Calculations on hexagonal intermetallic Pd₃InSn₂ [P6/mmm, hexagonal] with PBEsol yield a bulk modulus of 120 GPa.

With MACE-MPA-0 (machine-learned potential), we obtain for rhombohedral Mg₇S₅SeTe [R3m, rhombohedral] a bulk modulus of 66 GPa.

Calculations on tetragonal Sn₂Cu₂PtCoZr₂ [P4̄m2, tetragonal] with PBEsol yield a bulk modulus of 160 GPa.

Calculations on rhombohedral intermetallic Zr₃In₂ [R3̄m, rhombohedral] with PET-OMat-S (machine-learned potential) yield a bulk modulus of 91 GPa.

With PBEsol, we obtain for MnFePtNi5 [Amm2] (on the lattice of MnFeCoNi5) a bulk modulus of 298 GPa.

Calculations on hexagonal intermetallic LaPdAl [P6̄m2, hexagonal] with PET-OMAD-S (machine-learned potential) (remark: doubtful: it relaxed to a cell whose proportions differ from the given one's by over 8%) yield a bulk modulus of 70 GPa.

Calculations on orthorhombic K₂PdS₂ (potassium palladium sulfide) [Pbam, orthorhombic] with r2SCAN yield a bulk modulus of 37 GPa.

Calculations on trigonal intermetallic Ni₂Au₃CuSn₆ [P3̄1m, trigonal] with MACE-MPA-0 (machine-learned potential) yield a bulk modulus of 82 GPa.